Calculated properties

With r2SCAN+U, we obtain for DyYFe2O6 (space group Pmc21) a shear modulus G of 91 GPa and a Young's modulus of 237 GPa.
Calculations on KTl (space group R3m) with r2SCAN yield a volumetric mass density of 4.52 g/cm^3, a signed distance to the hull of all other phases (positive above) of 42 meV atom⁻¹, an atomization energy per atom of 1.61 eV per atom and a density of states at the Fermi level of 0.49 per eV per atom.
With PBE, we obtain for La2O2(CO3) (space group Cmcm) a volumetric mass density of 5.25 g/cm^3 and an atomization energy per atom of 6.80 eV per atom.
With r2SCAN+rVV10, we obtain for rhombohedral Eu(PF6)Cl (space group No. 160) a volumetric mass density of 4.01 g/cm^3, a signed distance to the hull of all other phases (positive above) of 39 meV atom⁻¹ and an atomization energy per atom of 4.47 eV per atom.